At the DD-PBE0 on HSE06 geometries level, a Hf substitutional on Al neighboring a S substitutional on N (Hf_Al–S_N) in w-AlN (charge 0, spin 1, about C3v symmetry, nucleus: Al with 4 N at 1.89 to 1.93 Å, 4.39 Å from the atom with the most spin) (remark: the isotropic part lacks core polarization) shows an isotropic hyperfine parameter a for ²⁷Al of -2.05 MHz and a ²⁷Al dipolar hyperfine coupling b (A_∥ = a_iso + 2b) of -0.12 MHz.

At the PBEsol on HSE06 geometries level, a Mn substitutional on Al (Mn_Al) in alpha-Al2O3 (charge +1, spin 3/2, about C3 symmetry, nucleus: Al with 6 O at 1.83 to 2.02 Å, 2.66 Å from the atom with the most spin) (remark: the isotropic part lacks core polarization) shows an isotropic hyperfine parameter a for ²⁷Al of 2.71 MHz and a ²⁷Al dipolar hyperfine coupling b (A_∥ = a_iso + 2b) of 1.04 MHz.